Compound  Symmetry  Case  Functional  Remark  DOS near EF (about ±0.2 eV) [states/eV per atom]
MoTaW2  Imm2  (010) slab, 9.0 Å thick film  hybrid DFT (HSE06)  doubtful  0.475
AlMg2Pd5  Pbam  (100) slab, 10.8 Å thick film  hybrid DFT (HSE06)  -  0.224